Calculations on a 2D sheet of InS (space group P6<sub>3</sub>/mmc) (2L) with vdW-DF-C09 yield a calculated band gap of 1.44 eV. In the lab, bulk InS (orthorhombic, Pnnm) shows a band gap of 2.07 eV (4.2 K). With rev-vdW-DF2, we obtain for a sheet of PbO (space group Pmn21) (1 layer) a nearest-neighbor distance averaged over all atoms of 2.242 Å, a vertical distance between the top and bottom atoms of 2.788 Å and a unit cell dimension a of 3.520 Å.